Calculated properties

| compound | space group | theory | bulk modulus [GPa] |
|---|---|---|---|
| Ag2AsS2 | Pc, #7 | r2SCAN | 45 |